Simulation summary

formula  space group  theory  atomic volume [Å3/atom]
Ga2Al2N3As  Pm, monoclinic  PET-OMAD-S (machine-learned potential)  13.3